crystal	system	method	remark	thermodynamic energy threshold E_thr at 0 K [eV]
gas-phase dissociative electron attachment e⁻ + Rh(chd) → Rh⁻ + chd	chd: 1,3-cyclohexadiene	ωB97M-V//ωB97X-D3(BJ)	not checked against measurements; an atom's spin-orbit lowering may be too small	0.99
the gas-phase ion-pair formation e⁻ + Ir(MeCp)(C2H4)2 → Ir(C2H4)2⁺ + MeCp⁻ + e⁻	-	ωB97M-V//ωB97X-D3(BJ)	not checked against measurements; a ground state's spin is unsure	9.72
NH2⁻ formation from Sb(NH2)2 by gas-phase DEA with loss of neutral Sb(NH2)	-	PBE0-D3(BJ)//ωB97X-D3(BJ)	not checked against measurements; a ground state's spin is unsure	2.01
gas-phase dissociative ionization e⁻ + TeMe(NCO) → TeMe⁺ + NCO + 2 e⁻	-	CCSD(T)//ωB97X-D3(BJ)	not checked against measurements	10.92
gas-phase dissociative electron attachment e⁻ + GeH3(OSiMe3) → GeH2(OSiMe3) + H⁻	-	PBE0-D3(BJ)//ωB97X-D3(BJ)	not checked against measurements	2.80
gas-phase ion-pair formation e⁻ + GeMe(NH2) → Ge(NH2)⁺ + CH3⁻ + e⁻	-	CCSD(T)//ωB97X-D3(BJ)	not checked against measurements	9.54
the gas-phase dissociative ionization e⁻ + AuMe(PMe3) → AuMe + PMe3⁺ + 2 e⁻	-	PBE0-D3(BJ)//ωB97X-D3(BJ)	not checked against measurements	9.64
dissociative attachment process e + MgCl(NH2) → Cl + Mg(NH2)⁻ in the gas phase	-	ωB97M-V//ωB97X-D3(BJ)	not checked against measurements	3.86
gas-phase dissociative electron attachment e⁻ + Mo(NtBu)2(NMe2)2 → Mo(NtBu)2(NMe2) + NMe2⁻	-	B2GP-PLYP-D3(BJ)//ωB97X-D3(BJ)	not checked against measurements	2.99
the gas-phase dissociative ionization e⁻ + GaH3(C2H4) → GaH2(C2H4) + H⁺ + 2 e⁻	-	B2GP-PLYP-D3(BJ)//ωB97X-D3(BJ)	not checked against measurements	16.49
gas-phase dissociative ionization e⁻ + GaHMe → GaMe + H⁺ + 2 e⁻	-	r2SCAN-D4//ωB97X-D3(BJ)	not checked against measurements	15.36
gas-phase ion-pair process e⁻ + MgI(OH) → MgI⁺ + OH⁻ + e⁻	-	PBE0-D3(BJ)//ωB97X-D3(BJ)	not checked against measurements	10.28
gas-phase EI fragmentation pathway P(OH)2 + e⁻ → [P(OH)]⁺ + OH + 2e⁻	-	r2SCAN-D4//ωB97X-D3(BJ)	not checked against measurements	12.56
dissociative electron capture by gaseous SiH2F2 to give SiH2F + F⁻	-	ωB97M-V//ωB97X-D3(BJ)	not checked against measurements	3.48
electron-induced heterolytic cleavage WO(OH)2 → W(OH)2⁺ + O⁻ in the gas phase	-	CCSD(T)//ωB97X-D3(BJ)	not checked against measurements	13.22
gas-phase dissociative electron attachment e⁻ + isoprene → CH3C(CH2)CHCH⁻ + H	parent molecule: 2-methyl-1,3-butadiene	B2GP-PLYP-D3(BJ)//ωB97X-D3(BJ)	not checked against measurements	3.64
dissociative attachment process e + SbHCl → Cl + SbH⁻ in the gas phase	-	ωB97M-V//ωB97X-D3(BJ)	not checked against measurements	1.90
gas-phase dissociative electron attachment e⁻ + B(vinyl)Cl2 → B(vinyl)Cl⁻ + Cl	-	r2SCAN-D4//ωB97X-D3(BJ)	not checked against measurements; a ground state's spin is unsure	4.56
fragmentation of an isolated AlCl3(CO) molecule into AlCl3⁻ and CO upon electron attachment	-	ωB97M-V//ωB97X-D3(BJ)	not checked against measurements	-0.78
gas-phase EI fragmentation pathway TaCl4(OCH2CF3) + e⁻ → [TaCl4]⁺ + OCH2CF3 + 2e⁻	-	ωB97M-V//ωB97X-D3(BJ)	not checked against measurements	11.18
the gas-phase ion-pair formation e⁻ + IrI3 → IrI2⁺ + I⁻ + e⁻	-	r2SCAN-D4//ωB97X-D3(BJ)	not checked against measurements; a ground state's spin is unsure	7.40
fragmentation of an isolated MnH(CO)2 molecule into MnH(CO)⁻ and CO upon electron attachment	-	CCSD(T)//ωB97X-D3(BJ)	not checked against measurements; a ground state's spin is unsure	-0.05
the gas-phase dissociative electron attachment e⁻ + MgCp(SH) → MgCp + SH⁻	-	r2SCAN-D4//ωB97X-D3(BJ)	not checked against measurements	1.33
electron-induced heterolytic cleavage InH3(C2H4) → InH2(C2H4)⁺ + H⁻ in the gas phase	-	CCSD(T)//ωB97X-D3(BJ)	not checked against measurements	8.41